Simulation summary

At the HISS level, NiCo4Ge2 in R-3m, no. 166 ((0001) plane strained biaxially by +1.5%, remaining dimensions unchanged) shows a calculated bandgap energy of 0.00 eV. According to GGA-PBEsol, In2BiSb in P2_1/m, no. 11 ((100) biaxial strain, ε = -0.75%) has a maximum first-shell Sb–neighbour separation r_max of 3.028 Å and a strain perpendicular to the (100) plane of 1.450 %. At the HSEsol level, WTi5Al2 in P-4m2, no. 115 shows a magnetic moment per atom of 0.63 μ_B/atom. According to LDA, C20H14N2S6 in P2_1/c, no. 14 (4.5 GPa) has a calculated bandgap energy of 0.43 eV.